Computed values

compound	space group	system	theory	longest distance from Ga to its first shell of neighbours [Å]	strain normal to the (001) plane [%]
Al2 Ga3 P4 Sb1	Imm2	(001) biaxial strain, ε = +3%	HSE06 hybrid DFT	2.599	-2.773